Simulation summary

[r2SCAN ΔSCF on r2SCAN+rVV10 geometries] α-cristobalite SiO2(101) with 4.9 single silanols per nm², C atom (in a molecule with no bond to the surface; bonded to 2 H, C and P; one of 3 alike) of intact adsorbed PEt3, coverage 0.61 per nm² (remark: its lab check passed, but had no case like this): C 1s core-level binding energy (CLBE, from the surface's pre-adsorption vacuum level, aligned to one measured peak) = 290.32 eV